Simulation summary

We ran r2SCAN+rVV10 on a film of rhombohedral GaGeTe(0001) on orthorhombic YAlO₃(110) and found that its work of separation is 0.33 J m⁻², its shortest distance across the interface is 3.20 Å and its dipole potential step across the interface is -0.12 eV.
When a SrVO₃/Si(111) Schottky junction is calculated with r²SCAN, the interface energy E_int is -1.08 J m⁻².